DFT results

r²SCAN+rVV10 predicts that Sb(0001) on VSi2(0001) (C40 structure) has a min(W_sep, 2γ_metal) of 0.72 J m-2.